Calculated properties

r2SCAN+SOC run on Nb10Ga3Sn3 in P1, neutral Nb vacancy (site 5 of 6), 32-atom cell finished: average DOS within approximately ±0.4 eV of the Fermi level = 0.582 states/eV per atom